Simulation summary

Formula & Case & Method & Remark & Result \\
\hline
H-passivated Si(100)-2×1 surface made up of H–Si–Si–H dimers & band of the bend of CH bonded to two C and Si (mixed with the bend of CH bonded to two C; C-C stretch of CH bonded to two C; the 3rd highest in wavenumber of 3 such; one mode per cell) at the reacting site after the step Si-H* + CoCp2 → Si-C5H5* + CoH(C5H5), simulation cell of 1.2 nm² & DFT (PBEsol) & not checked against measurements; the product may have lower forms & infrared intensity (per cell, field normal to the surface) 3.2 km/mol \\
c-BAs & Fe in an interstitial position (Fe$_\text{i}$), +1 charge state with 3 unpaired e⁻ & hybrid DFT (HSE06) & its small supercell probably lowers the symmetry; rough, as its electronic state depends on the k-points & on-site force constant of Fe (softest direction) 9.6 eV/Å²; on-site force constant of Fe (intermediate direction) 9.8 eV/Å²; on-site force constant of Fe (stiffest direction) 16.1 eV/Å² \\
clean RuAl(110) & C atom (bonded to H and 2 C, and to Ru of the surface; one of 4 alike) of intact adsorbed MgCp2, coverage = 1.00/nm2 & RPBE ΔSCF on r2SCAN+rVV10 geometries & its lab check passed, but had no case like this; partly dissociated, with a bond stretched by over 18%; at best metastable, as a reacted form is lower & core-level C 1s binding energy (from the Fermi level, calibrated to one measured line) 283.96 eV \\
rutile GeO$_2$ (P42/mnm) with Nb/(Nb+Ge) = 2.08% (7.5×10²⁰ cm⁻³) & neutral dopants in a periodic supercell, undoped r2SCAN lattice parameters, without SOC & DFT (r2SCAN) & not checked against measurements & magnetic moment per dopant 0.99 μB; magnetic moment on Nb 0.75 μB; magnetic moment on Nb's neighbors -0.05 μB \\